Computed values

Q: What does r2SCAN give for Ba₃Zn₂O₅ (Pbcn, No. 60)?
A: The net magnetic moment is 0.00 μB per atom.